When a (11$\bar{2}$0)-cut slab of Mo$_2$C (molybdenum hemicarbide) (about 10 Å thick, with Cr for the outermost Mo) is calculated with GGA-PBEsol, the mean distance to the nearest neighbour is 2.034 Å, the height between the outermost atoms is 8.800 Å and the distance from a replaced site to the nearest atom of the rest of the film is 1.931 Å.
We ran DFT-LDA on a MnFeGe(010) slab (space group Pmmn, no. 59) (5.7 Å film) (remark: doubtful: it includes the strain energy of another functional's geometry) and found that its surface energy is 2.51 J/m².
When a W-for-Ti substitution (W$_{\mathrm{Ti}}$) in TiNb$_5$ (space group C2/m, no. 12) (1 in 4) is calculated with GGA-PBEsol, the substitution energy is -0.19 eV.
When a Cu-for-Fe substitution (Cu$_{\mathrm{Fe}}$) (site 2 of 2) in MnFe$_4$Ni$_{15}$ (space group P4/mmm, no. 123) (25% Cu) is calculated with HSE, the density of states within about 0.4 eV of the Fermi level is 0.203 states/eV per atom, the spin polarisation near the Fermi level is 0.39 %, the net spin moment of the cell is 25.71 μB and the largest spin moment on one atom is 3.966 μB.
When neutral Te on the Ge site (Te$_{\mathrm{Ge}}$) in AgCuHgGeTe$_4$ (space group I$\bar{4}$, no. 82) (32-atom cell, from the pure elements) is calculated with HSE (remark: doubtful: it includes the strain energy of another functional's geometry), the formation energy is 1.70 eV.
We ran r²SCAN on a Cr$_4$GeC$_2$As(11$\bar{2}$0) slab (space group P$\bar{6}$m2, no. 187) (5.9 Å film) and found that its net magnetic moment is 0.79 μB per atom.
When CoPtGeSi (space group Pmc21) is calculated with optPBE-vdW, the density of states within about 0.4 eV of the Fermi level is 0.288 states/eV per atom.
When a La$_3$Ga$_3$Ge(010) slab (space group Imm2, no. 44) (6.6 Å film) is calculated with GGA-PBEsol, the surface energy is 1.24 J/m².
When an Ag$_5$SF$_4$(100) slab (space group I4/m, no. 87) (7.8 Å film) is calculated with GGA-PBEsol, the density of states within about 0.2 eV of the Fermi level is 0.411 states/eV per atom.
When a freestanding sheet of Bi$_2$Sb$_4$Se$_4$Te$_5$ (space group Cm, no. 8) (1 layer) is calculated with rVV10, the cleavage energy is 0.42 J/m².
We ran optPBE-vdW on a neutral Fe vacancy (site 3 of 4) in Fe7Ni (space group R-3m) (32-atom cell, Fe-rich) (remark: doubtful: it includes the strain energy of another functional's geometry) and found that its formation energy is 1.63 eV.
When Pt2Al (space group Pnma) is calculated with HSE, the density of states within about 0.4 eV of the Fermi level is 0.277 states/eV per atom.
When Fr$_6$H$_2$BrF$_3$ (space group Cm, no. 8) is calculated with PET-MAD-S 1.6 (machine-learned potential), the formation energy is -1.68 eV per atom.
When a HfZr$_2$Rh$_3$(010) slab (space group Immm, no. 71) (8.7 Å film) is calculated with r²SCAN, the calculated band gap is 0.00 eV.
We ran HSEsol on Ti$_3$Pt$_2$Si$_3$ (space group Cmcm, no. 63) and found that its density of states within about 0.4 eV of the Fermi level is 0.405 states/eV per atom.
We ran r²SCAN on Ga$_2$PSb (space group P1, no. 1) and found that its lattice constant a is 4.092 Å, its lattice constant b is 7.108 Å and its lattice constant c is 10.79 Å.
We ran PET-MAD-S 1.6 (machine-learned potential) on Ti substituting for Hf in HfNb3WC5 (space group R3m) (1 in 4) (remark: doubtful: the cells may differ in a second way, such as a distortion that only some of them made, so their differences needn't come from the stated change) and found that its substitution energy is 0.12 eV.
When a Sc$_4$Pt$_2$Ag(10$\bar{1}$1) slab (space group R$\bar{3}$m, no. 166) (7.9 Å film) is calculated with GGA-PBEsol, the surface energy is 1.50 J/m².
When an Au-for-Zn substitution (Au$_{\mathrm{Zn}}$) (site 2 of 2) in α-trizinc divanadate (1 in 6) is calculated with r2SCAN+D3(BJ)-ATM, the substitution energy is 4.84 eV.
We ran HSE on a TaPt(001) slab (space group Pmma, no. 51) (14.9 Å film) and found that its work function is 3.82 eV.
We ran WC on a (1 0 0)-oriented HgSnTe₄Tl₂ surface (space group I4̄2m) (12.6 Å film) (remark: doubtful: it includes the strain energy of another functional's geometry) and found that its surface energy is 0.18 J/m².
When HgP2 (space group Pna21) is calculated with DFT-LDA, the hole mass (harmonic mean over directions) is 0.415 m_e.
We ran HSE on a Cd-for-Ga substitution (Cd$_{\mathrm{Ga}}$) (site 2 of 7) in Ga$_7$AlP$_4$As$_4$ (space group R3m, no. 160) (4.76% Cd) and found that its calculated widest gap near the Fermi level is 1.490 eV and its calculated gap between filled and empty levels is 0.000 eV.
We ran HSE on an AuCu$_5$(100) slab (space group Cmmm, no. 65) (5.5 Å film) (remark: doubtful: it includes the strain energy of another functional's geometry) and found that its surface energy is 1.33 J/m².
We ran PET-MAD-S 1.6 (machine-learned potential) on a MgIr$_4$(110) slab (space group I4/m, no. 87) (8.6 Å film) and found that its surface energy is 2.99 J/m².
When the (11-20) surface of delafossite CuAlO2 (space group R-3m) (10.0 Å film) is calculated with r²SCAN, the surface energy is 1.55 J/m².
We ran BEEF-vdW on Mg substituting for Ag in AgZn7Ga4 (space group P-3m1) (1 in 4) (remark: doubtful: it includes the strain energy of another functional's geometry) and found that its substitution energy is -0.28 eV.
When a Sc$_3$AlN$_4$(010) slab (space group Pmmn, no. 59) (11.1 Å film) is calculated with HSE03, the ionization potential is 4.18 eV.
When KLaSiSe$_4$ (space group P2$_1$, no. 4) is calculated with r²SCAN, the lattice constant a is 6.873 Å, the lattice constant b is 7.041 Å and the lattice constant c is 9.040 Å.
We ran HSE on a (110)-cut slab of Ta$_2$AuAl (about 8 Å thick, with In for the outermost Al) and found that its calculated band gap is 0.00 eV.
We ran r²SCAN on a (010)-cut slab of Co$_2$Ge$_3$ (about 10 Å thick) and found that its work function is 4.58 eV.
When LaScAl$_2$ (space group P4/mmm, no. 123) is calculated with r2SCAN+SOC, the formation energy is -0.44 eV per atom.